First-principles data

GGA-PBEsol run on Sc2CN (P4/mmm), (110) surface, 9.2 Å film finished: calculated band gap = 0.00 eV
GGA-PBEsol run on MoCrCN (11-20) (P-6m2), 4.2 Å film (remark: doubtful) finished: calculated band gap = 0.00 eV
WC run on HfMoN2O2 (C2/m), (001) surface, 13.0 Å film finished: calculated band gap = 1.22 eV
GGA-PBEsol run on SnHfO₄ (010) (Cmmm), 6.8 Å film finished: calculated band gap = 2.68 eV